Relaxed structures from a DFT study of Cr on Si's site at the 90° Shockley partial in Si (Fd-3m)

They can include metastable forms and reference structures, such as a clean host or a free molecule. Learned potentials proposed many of the starting structures, and made any amorphous part.

The defect in the dipole's cell (CrSi575, charge +2, net moment 2 μB), relaxed in r2SCAN:
576
Lattice="18.8602 -18.9094 0.0129 21.0645 18.9094 -0.0214 0 0 15.3992" pbc="T T T"
Si 19.627 -16.15 0.014
Si 21.821 -15.35 0.018
Si 15.044 -13.017 0.009
Si 21.729 -12.989 0.012
Si 17.269 -12.216 0.013
Si 23.918 -12.16 0.011
Si 10.543 -9.879 0.015
Si 17.251 -9.847 0.011
Si 23.898 -9.814 0.008
Si 19.479 -9.058 0.01
Si 19.52 -6.694 0.012
Si 26.136 -6.686 0.001
Si 8.262 -5.887 0.01
Si 15.068 -5.904 0.006
Si 21.75 -5.902 0.008
Si 28.351 -5.921 0.021
Si 28.409 -3.573 0.04
Si 15.171 -3.536 0.006
Si 21.867 -3.541 0.01
Si 3.681 -2.759 0.017
Si 17.446 -2.761 0.007
Si 24.103 -2.748 0.001
Si 30.587 -2.724 0.039
Si 17.749 -0.41 0.016
Si 1.073 0.394 0.02
Si 19.99 0.393 0
Si 20.263 2.746 0.01
Si 26.999 2.71 -0.004
Si 33.957 2.67 -0.006
Si 7.335 2.788 0.002
Si 13.743 2.89 0.017
Si 29.31 3.402 0.023
Si 22.51 3.542 0.011
Si 36.178 3.522 -0.006
Si 15.952 3.599 0.008
Si 29.353 5.81 0.019
Si 16.015 5.936 0.008
Si 22.619 5.903 0.007
Si 31.594 6.625 -0.003
Si 18.226 6.704 0.003
Si 24.861 6.678 0.011
Si 24.894 9.046 0.005
Si 18.25 9.053 0.002
Si 13.847 9.826 0.018
Si 20.458 9.845 -0.002
Si 27.129 9.826 0.013
Si 13.823 12.161 0.043
Si 20.423 12.204 -0.008
Si 27.106 12.203 0
Si 22.634 12.992 -0.007
Si 22.533 15.354 -0.012
Si 3.339 -0.4 0.077
Si 7.627 0.425 0.073
Si 13.351 0.607 0.266
Si 31.321 -0.525 0.837
Si 11.135 0.611 1.258
Si 11.722 -3.43 1.807
Si 33.478 -0.617 1.761
Si 10.574 2.863 1.761
Si 16.297 -16.15 1.929
Si 18.506 -15.352 1.937
Si 18.407 -12.991 1.934
Si 25.018 -12.957 1.922
Si 13.885 -12.262 1.935
Si 20.618 -12.202 1.934
Si 13.887 -9.869 1.928
Si 20.591 -9.841 1.932
Si 27.187 -9.813 1.905
Si 16.126 -9.068 1.938
Si 29.408 -9.088 1.922
Si 9.43 -9.047 1.941
Si 22.801 -9.042 1.933
Si 29.406 -6.766 1.929
Si 16.167 -6.69 1.941
Si 22.837 -6.688 1.934
Si 9.436 -6.642 1.93
Si 18.414 -5.911 1.937
Si 25.053 -5.905 1.926
Si 11.688 -5.83 1.869
Si 25.149 -3.551 1.931
Si 4.834 -3.535 1.946
Si 18.526 -3.545 1.943
Si 33.782 -2.919 1.929
Si 20.778 -2.753 1.933
Si 14.06 -2.706 1.91
Si 21.047 -0.399 1.929
Si 27.62 -0.421 1.917
Si 23.312 0.396 1.894
Si 37.67 0.396 1.876
Si 16.968 2.749 1.937
Si 23.612 2.747 1.933
Si 4.068 2.761 1.932
Si 32.716 3.373 1.926
Si 19.193 3.539 1.936
Si 25.897 3.502 1.937
Si 6.223 3.607 1.905
Si 12.71 3.725 1.921
Si 32.71 5.791 1.92
Si 19.299 5.897 1.93
Si 25.982 5.876 1.932
Si 12.731 6.033 1.929
Si 14.948 6.734 1.931
Si 21.521 6.693 1.93
Si 8.34 6.771 1.861
Si 28.266 9.026 1.935
Si 14.952 9.064 1.936
Si 21.558 9.056 1.926
Si 17.154 9.842 1.924
Si 23.782 9.844 1.926
Si 17.118 12.188 1.916
Si 23.758 12.211 1.921
Si 19.312 12.988 1.915
Si 25.982 13.007 1.924
Si 19.205 15.344 1.902
Si 21.395 16.144 1.908
Si 21.053 18.502 1.904
Si 31.581 -5.947 1.976
Si 31.565 -3.593 2.015
Si 27.365 -2.778 1.96
Si 7.06 -2.709 1.955
Si 14.533 -0.377 2.013
Si 4.472 0.412 1.997
Si 16.753 0.393 1.965
Si 30.365 2.656 2.026
Si 28.245 6.624 1.956
Si 6.785 -0.343 2.106
Si 29.809 0.353 2.369
Si 11.235 -0.346 3.466
Si 34.34 0.365 3.73
Si 9.465 3.681 3.695
Si 26.088 -9.068 3.838
Si 12.774 -9.035 3.846
Si 12.793 -6.635 3.825
Si 28.31 -6.034 3.85
Si 10.662 -2.653 3.755
Si 24.308 -0.4 3.844
Si 36.615 -0.411 3.799
Si 1.082 0.402 3.835
Si 26.528 0.373 3.814
Si 33.985 2.718 3.828
Si 13.683 2.778 3.829
Si 36.208 3.538 3.832
Si 9.444 6.007 3.764
Si 11.64 6.771 3.85
Si 18.24 9.034 3.845
Si 24.91 9.065 3.849
Si 20.448 9.835 3.849
Si 20.416 12.195 3.841
Si 27.148 12.253 3.845
Si 22.624 12.985 3.842
Si 22.518 15.345 3.834
Si 18.119 16.144 3.834
Si 19.63 -16.146 3.863
Si 21.823 -15.347 3.867
Si 15.059 -13.006 3.856
Si 21.723 -12.992 3.86
Si 17.282 -12.213 3.86
Si 23.919 -12.196 3.856
Si 10.546 -9.872 3.862
Si 17.258 -9.847 3.858
Si 23.886 -9.849 3.855
Si 19.484 -9.061 3.858
Si 19.522 -6.698 3.858
Si 26.094 -6.739 3.851
Si 15.055 -5.874 3.864
Si 21.746 -5.904 3.857
Si 8.325 -5.806 3.863
Si 28.335 -3.726 3.863
Si 34.833 -3.631 3.88
Si 15.132 -3.497 3.872
Si 21.856 -3.546 3.857
Si 8.312 -3.391 3.854
Si 3.657 -2.766 3.86
Si 24.082 -2.755 3.853
Si 17.427 -2.747 3.87
Si 3.319 -0.406 3.863
Si 17.728 -0.396 3.93
Si 13.434 0.42 3.906
Si 19.997 0.393 3.887
Si 20.27 2.747 3.862
Si 26.984 2.706 3.889
Si 7.289 2.891 3.857
Si 15.901 3.544 3.857
Si 22.516 3.541 3.856
Si 29.351 5.83 3.914
Si 15.993 5.897 3.854
Si 22.627 5.907 3.854
Si 31.604 6.634 3.852
Si 18.208 6.68 3.851
Si 24.871 6.689 3.852
Si 11.636 9.092 3.854
Si 13.85 9.835 3.854
Si 27.15 9.861 3.852
Si 13.832 12.167 3.867
Si 16.03 12.941 3.857
Si 30.468 -2.85 3.988
Si 29.317 3.434 3.976
Si 7.694 0.6 4.123
Si 29.896 -0.618 4.555
Si 9.901 0.602 5.123
Si 27.699 -0.608 5.571
Si 10.44 2.847 5.628
Si 11.714 -3.438 5.741
Si 33.448 -0.43 5.712
Si 37.722 0.404 5.719
Si 8.351 6.746 5.714
Si 16.292 -16.15 5.786
Si 18.503 -15.356 5.792
Si 18.404 -12.995 5.789
Si 25.014 -12.946 5.796
Si 13.937 -12.205 5.783
Si 20.615 -12.209 5.788
Si 13.912 -9.829 5.771
Si 20.583 -9.85 5.787
Si 27.19 -9.829 5.759
Si 22.792 -9.06 5.78
Si 29.399 -9.066 5.789
Si 9.43 -9.047 5.788
Si 16.148 -9.049 5.782
Si 16.182 -6.681 5.78
Si 22.818 -6.711 5.784
Si 29.399 -6.744 5.795
Si 9.436 -6.647 5.785
Si 31.607 -6.006 5.815
Si 18.427 -5.907 5.783
Si 25.028 -5.942 5.776
Si 11.684 -5.834 5.764
Si 31.588 -3.685 5.845
Si 25.094 -3.605 5.783
Si 4.815 -3.549 5.779
Si 18.54 -3.546 5.785
Si 27.302 -2.894 5.771
Si 20.79 -2.751 5.786
Si 33.715 -2.797 5.769
Si 7.028 -2.709 5.771
Si 14.023 -2.7 5.821
Si 21.079 -0.4 5.804
Si 4.3 0.403 5.823
Si 23.317 0.405 5.793
Si 16.954 2.745 5.788
Si 4.065 2.771 5.783
Si 23.601 2.757 5.789
Si 19.187 3.533 5.783
Si 25.872 3.531 5.79
Si 32.859 3.516 5.786
Si 6.228 3.626 5.8
Si 12.654 3.58 5.755
Si 12.698 5.926 5.761
Si 19.296 5.895 5.779
Si 25.971 5.899 5.785
Si 32.78 5.888 5.774
Si 14.912 6.691 5.771
Si 21.521 6.686 5.778
Si 28.224 6.676 5.804
Si 14.936 9.033 5.773
Si 21.556 9.05 5.774
Si 28.256 9.058 5.785
Si 17.148 9.804 5.771
Si 23.781 9.836 5.774
Si 17.129 12.145 5.766
Si 23.751 12.203 5.768
Si 19.313 12.982 5.765
Si 25.974 12.994 5.768
Si 19.224 15.342 5.758
Si 21.413 16.146 5.764
Si 21.112 18.511 5.751
Si 6.515 -0.376 5.884
Si 16.599 0.4 5.857
Si 30.635 2.693 5.878
Si 14.273 -0.339 5.953
Si 31.272 0.389 6.115
Si 9.809 -0.377 7.31
Si 10.411 -2.684 7.597
Si 26.79 0.343 7.586
Si 34.521 0.373 7.616
Si 9.46 3.671 7.588
Si 9.435 5.995 7.642
Si 19.625 -16.15 7.723
Si 21.82 -15.352 7.722
Si 15.062 -12.995 7.715
Si 21.727 -12.991 7.715
Si 17.285 -12.204 7.717
Si 23.916 -12.164 7.713
Si 10.548 -9.862 7.716
Si 17.258 -9.836 7.714
Si 23.894 -9.819 7.709
Si 12.784 -9.053 7.698
Si 19.484 -9.053 7.712
Si 26.104 -9.039 7.685
Si 12.816 -6.668 7.676
Si 19.523 -6.689 7.715
Si 26.129 -6.698 7.701
Si 8.262 -5.885 7.71
Si 15.073 -5.898 7.708
Si 21.751 -5.9 7.711
Si 28.343 -5.935 7.717
Si 28.393 -3.592 7.723
Si 34.825 -3.641 7.662
Si 8.185 -3.512 7.698
Si 15.175 -3.531 7.709
Si 21.865 -3.537 7.717
Si 3.681 -2.759 7.722
Si 17.451 -2.758 7.712
Si 24.101 -2.747 7.708
Si 17.759 -0.408 7.726
Si 24.472 -0.404 7.666
Si 36.726 -0.411 7.662
Si 1.068 0.394 7.746
Si 20.005 0.392 7.718
Si 20.264 2.746 7.713
Si 27.026 2.706 7.677
Si 34.008 2.708 7.714
Si 7.332 2.788 7.702
Si 13.741 2.89 7.717
Si 22.51 3.54 7.714
Si 29.33 3.455 7.73
Si 36.219 3.547 7.705
Si 15.949 3.602 7.706
Si 29.357 5.847 7.711
Si 16.012 5.94 7.703
Si 22.619 5.902 7.708
Si 31.607 6.648 7.698
Si 11.641 6.739 7.682
Si 18.225 6.703 7.704
Si 24.86 6.68 7.711
Si 24.894 9.048 7.704
Si 11.639 9.062 7.688
Si 18.249 9.051 7.703
Si 13.855 9.802 7.703
Si 20.457 9.846 7.698
Si 27.127 9.834 7.711
Si 13.843 12.128 7.715
Si 20.423 12.205 7.695
Si 27.104 12.208 7.699
Si 16.031 12.931 7.676
Si 22.634 12.994 7.696
Si 22.534 15.356 7.695
Si 18.117 16.133 7.676
Si 30.608 -2.871 7.801
Si 3.336 -0.4 7.79
Si 7.623 0.424 7.772
Si 13.35 0.607 7.966
Si 31.189 -0.63 8.246
Si 11.133 0.611 8.956
Si 33.337 -0.619 9.364
Si 11.722 -3.429 9.508
Si 10.573 2.862 9.46
Si 18.505 -15.353 9.648
Si 18.406 -12.992 9.641
Si 25.017 -12.959 9.624
Si 13.889 -12.256 9.638
Si 20.618 -12.202 9.639
Si 13.89 -9.863 9.631
Si 20.593 -9.841 9.635
Si 27.183 -9.819 9.607
Si 16.129 -9.064 9.641
Si 29.401 -9.093 9.625
Si 9.43 -9.043 9.643
Si 22.803 -9.04 9.635
Si 29.401 -6.772 9.631
Si 16.17 -6.687 9.644
Si 22.842 -6.686 9.636
Si 9.437 -6.639 9.631
Si 18.418 -5.907 9.641
Si 25.059 -5.901 9.627
Si 11.688 -5.828 9.571
Si 4.834 -3.536 9.649
Si 18.532 -3.541 9.648
Si 25.161 -3.547 9.634
Si 33.771 -2.908 9.601
Si 14.06 -2.705 9.611
Si 20.787 -2.749 9.642
Si 21.092 -0.398 9.642
Si 27.659 -0.424 9.63
Si 23.38 0.389 9.614
Si 37.654 0.391 9.644
Si 23.627 2.744 9.628
Si 4.068 2.759 9.636
Si 16.966 2.754 9.637
Si 32.73 3.391 9.631
Si 19.192 3.54 9.637
Si 25.911 3.495 9.624
Si 6.223 3.605 9.606
Si 12.708 3.725 9.621
Si 32.715 5.804 9.621
Si 19.298 5.897 9.631
Si 25.987 5.873 9.625
Si 12.73 6.033 9.629
Si 14.948 6.732 9.63
Si 21.521 6.693 9.631
Si 8.338 6.766 9.563
Si 28.264 9.036 9.633
Si 14.953 9.059 9.636
Si 21.557 9.056 9.627
Si 17.154 9.842 9.625
Si 23.782 9.844 9.627
Si 17.117 12.187 9.622
Si 23.758 12.211 9.623
Si 19.31 12.987 9.62
Si 25.982 13.006 9.627
Si 19.203 15.342 9.613
Si 21.393 16.143 9.617
Si 21.045 18.5 9.641
Si 16.296 -16.154 9.651
Si 31.614 -6.067 9.673
Si 31.624 -3.761 9.683
Si 27.382 -2.776 9.652
Si 7.06 -2.709 9.657
Si 14.532 -0.376 9.713
Si 4.475 0.411 9.703
Si 16.751 0.397 9.667
Si 30.382 2.693 9.712
Si 28.244 6.64 9.651
Si 6.787 -0.344 9.808
Si 29.882 0.375 9.841
Si 11.234 -0.346 11.164
Si 9.466 3.679 11.396
Si 26.097 -9.053 11.539
Si 12.771 -9.039 11.548
Si 12.792 -6.638 11.526
Si 10.662 -2.653 11.455
Si 36.475 -0.43 11.517
Si 34.101 0.279 11.475
Si 1.091 0.401 11.549
Si 33.931 2.663 11.547
Si 13.682 2.779 11.528
Si 36.165 3.506 11.541
Si 9.444 6.004 11.465
Si 24.875 6.685 11.548
Si 18.238 9.035 11.548
Si 24.912 9.061 11.547
Si 20.414 12.194 11.544
Si 27.149 12.25 11.546
Si 22.623 12.982 11.545
Si 22.516 15.342 11.539
Si 18.097 16.145 11.536
Si 19.633 -16.146 11.57
Si 21.826 -15.344 11.571
Si 15.037 -13.031 11.561
Si 21.727 -12.988 11.563
Si 17.265 -12.227 11.563
Si 23.923 -12.189 11.558
Si 10.545 -9.877 11.564
Si 17.253 -9.857 11.561
Si 23.894 -9.839 11.557
Si 19.48 -9.064 11.559
Si 19.527 -6.699 11.561
Si 26.114 -6.717 11.552
Si 28.33 -5.994 11.555
Si 15.054 -5.876 11.565
Si 21.755 -5.899 11.559
Si 8.325 -5.807 11.564
Si 28.372 -3.669 11.569
Si 34.805 -3.614 11.573
Si 15.131 -3.498 11.573
Si 21.876 -3.54 11.562
Si 8.313 -3.392 11.555
Si 30.571 -2.933 11.604
Si 3.656 -2.768 11.563
Si 17.425 -2.746 11.57
Si 24.109 -2.744 11.56
Si 3.325 -0.408 11.57
Si 17.732 -0.395 11.627
Si 24.413 -0.396 11.573
Si 13.431 0.421 11.604
Si 20.005 0.392 11.581
Si 26.677 0.369 11.593
Si 20.275 2.747 11.559
Si 26.996 2.719 11.579
Si 7.29 2.89 11.557
Si 15.899 3.548 11.558
Si 22.524 3.539 11.551
Si 29.346 5.831 11.598
Si 15.991 5.902 11.558
Si 22.63 5.905 11.551
Si 31.597 6.627 11.555
Si 18.207 6.682 11.552
Si 11.639 6.769 11.55
Si 11.635 9.089 11.555
Si 13.856 9.807 11.568
Si 20.446 9.834 11.55
Si 27.151 9.858 11.555
Si 13.841 12.129 11.592
Si 16.018 12.952 11.556
Si 29.304 3.442 11.676
Si 7.7 0.6 11.823
Si 30.428 -0.614 11.89
Si 9.905 0.602 12.824
Si 10.442 2.847 13.328
Si 11.712 -3.44 13.44
Si 27.94 -0.505 13.403
Si 37.67 0.386 13.396
Si 8.351 6.746 13.414
Si 21.081 18.507 13.44
Si 16.275 -16.163 13.483
Si 18.49 -15.362 13.49
Si 18.4 -12.999 13.488
Si 25.015 -12.946 13.496
Si 13.892 -12.252 13.482
Si 20.613 -12.207 13.488
Si 13.892 -9.863 13.47
Si 20.589 -9.845 13.486
Si 27.189 -9.83 13.459
Si 9.428 -9.053 13.489
Si 16.131 -9.069 13.481
Si 29.394 -9.068 13.488
Si 22.801 -9.046 13.48
Si 9.435 -6.651 13.486
Si 16.174 -6.695 13.479
Si 22.84 -6.691 13.484
Si 29.391 -6.747 13.498
Si 31.595 -6.019 13.526
Si 18.421 -5.914 13.481
Si 25.057 -5.905 13.476
Si 11.682 -5.837 13.464
Si 4.818 -3.552 13.479
Si 18.538 -3.551 13.482
Si 25.161 -3.557 13.481
Si 20.79 -2.753 13.482
Si 27.382 -2.797 13.49
Si 33.691 -2.779 13.471
Si 7.03 -2.711 13.47
Si 14.02 -2.7 13.52
Si 33.006 -0.491 13.466
Si 21.084 -0.402 13.494
Si 4.314 0.405 13.521
Si 16.593 0.401 13.549
Si 23.328 0.402 13.48
Si 30.491 2.482 13.539
Si 16.954 2.746 13.486
Si 4.071 2.771 13.482
Si 23.605 2.756 13.486
Si 32.733 3.405 13.485
Si 19.188 3.533 13.479
Si 25.873 3.531 13.487
Si 6.232 3.627 13.5
Si 12.656 3.579 13.455
Si 32.728 5.807 13.474
Si 12.699 5.925 13.462
Si 19.296 5.895 13.478
Si 25.972 5.896 13.483
Si 14.913 6.691 13.482
Si 21.523 6.685 13.475
Si 28.228 6.659 13.506
Si 14.935 9.032 13.494
Si 21.557 9.049 13.473
Si 28.258 9.046 13.487
Si 17.144 9.81 13.472
Si 23.783 9.832 13.473
Si 17.12 12.153 13.465
Si 23.753 12.199 13.467
Si 19.307 12.983 13.466
Si 25.975 12.991 13.469
Si 19.208 15.343 13.458
Si 21.4 16.144 13.462
Si 31.589 -3.702 13.551
Si 6.524 -0.377 13.583
Si 14.269 -0.339 13.649
Cr 30.429 0.023 14.093
Si 9.812 -0.378 15.011
Si 34.389 0.328 15.233
Si 10.411 -2.685 15.297
Si 36.643 -0.414 15.32
Si 26.739 0.356 15.308
Si 9.462 3.673 15.288
Si 9.436 5.996 15.341
Si 12.777 -9.064 15.396
Si 26.107 -9.03 15.383
Si 12.813 -6.676 15.374
Si 34.803 -3.636 15.362
Si 8.187 -3.513 15.398
Si 24.437 -0.404 15.372
Si 11.642 6.739 15.381
Si 11.64 9.063 15.386
Si 16.02 12.938 15.377
Si 18.098 16.138 15.374
